{"formula": "cesium lutetium tin oxide (Cs5Lu3Sn8O23)", "sg": "P-1", "xc": "r2SCAN meta-GGA", "computed VBM–CBM gap [eV]": 2.90}
{"formula": "SrI2", "sg": "Pnnm", "case": "temperature: 300", "xc": "r2SCAN+rVV10", "four-phonon contribution to the total scattering rate of heat-carrying phonons at room temperature (BTE, r2SCAN) [%]": 29, "phonon mean free path at 50% cumulative lattice thermal conductivity at room temperature (BTE, r2SCAN) [nm]": 3.5}